We ran PBE on a neutral C monovacancy (next to 3 Ta and 3 W) in trigonal WTa3C2 [P3m1] (supercell size: 24 atoms, reference: pure elements) (remark: doubtful: it includes the strain energy of another functional's geometry) and found that its defect formation energy is 2.39 eV.
When a neutral Cu interstitial in WMo3SSe7 [P3m1] (36-atom cell, from the pure elements) is calculated with PBE (remark: doubtful: it includes the strain energy of another functional's geometry), the defect formation energy is 1.63 eV.
When a neutral O monovacancy (next to 4 Mg and 2 Zn) in tetragonal ZnMg4O5 [I4/m] (supercell size: 40 atoms, reference: pure elements) is calculated with SevenNet-l3i5 (machine-learned potential), the defect formation energy is 5.38 eV.
We ran optB88-vdW on a neutral Sn interstitial in monoclinic SnTaS4 [P2/m] (supercell size: 24 atoms, reference: pure elements) (remark: doubtful: it includes the strain energy of another functional's geometry) and found that its defect formation energy is 0.92 eV.
When a neutral Rb vacancy in RbNiCl3 [P63/mmc] (30-atom cell, from the pure elements) is calculated with PBEsol, the defect formation energy is 3.95 eV.
We ran AM05 on a neutral As monovacancy (next to 1 Ga and 3 In) in monoclinic Ga2In3P3As2 [Cm] (supercell size: 30 atoms, reference: pure elements) (remark: doubtful: it includes the strain energy of another functional's geometry) and found that its defect formation energy is 2.04 eV.
We ran PBE on a neutral Li interstitial in orthorhombic AlSc2N3 [Immm] (supercell size: 30 atoms, reference: pure elements) and found that its defect formation energy is 2.41 eV.
We ran SevenNet-0 (machine-learned potential) on a neutral N monovacancy (next to 3 Al and 1 In) in trigonal AlInN2 [P3m1] (36-atom supercell, +1.5% in-plane biaxial strain, (0001)-oriented in the ordered crystal's frame, pure-element reservoirs) and found that its defect formation energy is 3.36 eV.
When a neutral Mo monovacancy in orthorhombic Mo2TaTiSi8 [C222] (supercell size: 24 atoms, reference: pure elements) is calculated with PBEsol, the defect formation energy is 2.91 eV.
We ran PBEsol on a neutral B interstitial in MoN [P63/mmc] (32-atom cell, N-rich) and found that its defect formation energy is 3.72 eV.
We ran PET-OMat-S (machine-learned potential) on a neutral Zn vacancy in a sheet of ZnIn2S4 (28-atom cell, from the pure elements) and found that its defect formation energy is 3.86 eV.
We ran LDA on a neutral S monovacancy in a sheet of WS2 (biaxially strained in plane by +1.2%, supercell of 36 atoms, tungsten-rich) (remark: doubtful: it includes the strain energy of another functional's geometry) and found that its defect formation energy is 2.03 eV.